Simulation summary

Formula, Symmetry, System, Functional, Remark, Result
ordered InAs0.25P0.75, "P-43m, #215", "Pt in an interstitial position (Pt(i)), alloy with ordered site occupancies", HSE06, "a lower state may be missing; spin-orbit coupling matters here, and is left out; less sure for a partly filled d or f shell; this method missed its lab check", (1+/0) charge transition level above the VBM 0.35 eV; (1+/0) charge transition level below the CBM 0.80 eV
"SiF3-H Si-H oxidation by H2O2 with NH3, aqueous", -, "3 extra waters included explicitly, relative to the preassociated etchant at 1 M, multistep oxidation path", DLPNO-CCSD(T)/CBS//B3LYP-D4 plus ωB97M-V/SMD solvation, "this method missed its lab check; no saddle was found, so a constrained structure stands in for it", "ΔG_TS1 referenced to the separate reactants (Si–O bond making and H transfer, T = 25 °C) 34.0 kJ/mol"
zinc-blende CdTe, F-43m, "vacancy of Te next to interstitial H, charge -1, atom: Cd with 1 Cd at 2.77 Å and 3 Te at 2.94 to 3.25 Å, 2.2 Å from the defect", r²SCAN ΔSCF, "such values missed their lab check, which had only other elements", change in cadmium 3d binding energy from its perfect-crystal value -0.62 eV; initial-state term of ΔE_B(Cd 3d) (defective minus perfect crystal) -0.57 eV; final-state contribution to the Cd 3d core-level shift relative to the perfect crystal -0.05 eV
HN(CH3)2 adsorbed on the Al/Ru-terminated RuAl(110) surface, -, -, RPBE//rev-vdW-DF2, the same calculation in rev-vdW-DF2 missed its lab check, "binding energy to the surface (negative if bound) -0.46 eV; formation energy taking CH4(g), NH3(g) and H2(g) as reference states 1.73 eV"
"dangling bond on a germanium atom with two Ge and one O nearest neighbors, in the vicinity of the Al2O3/Ge(001) interface", -, "0.9 Å into the Ge from interface 1, the upper (001) face of Ge against Al2O3, total charge -1, reaction: Ge-H + H in a bond of the channel → bare Ge + H2", r²SCAN + transition-state theory with a kT/h prefactor, one path at one site in one model; the reactants have a lower arrangement; not checked against measurements, "log10 k_f (k_f in s⁻¹, ZPE-corrected) at 125 °C 7.6; log10 k_f (k_f in s⁻¹, ZPE-corrected) at 400 °C 10.0"
diamond cubic Si, Fd-3m, "Pt on Si's site next to interstitial F, net spin 0 μB at charge +1 and 1 μB at charge 0, in a metastable form at charge +1", HISS, such values missed their lab check, "emission linewidth at 0 K for electron capture by the +1 charge state 0.12 eV; spectral width of the emission at T = 0 K (h⁺ capture, initial q = 0) 0.13 eV"
AlAs, "F-43m, #216", "C_As at the As core of the 90° Shockley partial dislocation, Burgers vector 1/6⟨112⟩, line along ⟨110⟩, glide plane (111), core structure: glide set, with the double-period reconstruction, one defect per 16.1 Å of line", r²SCAN, -, "d_NN(C) at the dislocation core, q = -1 1.96 Å; Löwdin Q(C), core site, charge state -1 -1.09 e; core-centre distance of the minimum-energy site, charge -1 4.3 Å; percentage excess in Voronoi volume, in the pristine core, at its preferred site in charge state -1 -6.1 %"
an extra Re atom in amorphous Ta40W35Si25, -, "relaxed from the largest voids, mean over sites", PBEsol on r²SCAN geometries, the same calculation in r2SCAN missed its lab check; a learned potential made the glass; some hops end in hardly any well; other atoms move most in some hops; the glass settled further at some sites; single hops understate the barrier to diffusion, minimum single-hop barrier 1.24 eV; solution energy at the transition state of the lowest-barrier hop (bulk Re reference) 2.03 eV